First-principles data

Compound, System, Method, Minimum optical phonon frequency ω_min at the Γ point (imaginary modes negative) [cm^-1]
2H-tin disulfide, "biaxial ε_∥ = +0.5%, (0001) plane", PBE+D3(BJ), 199.4
Nowotny–Juza LiMgAs, 10 GPa, DFT (PBEsol), 310.9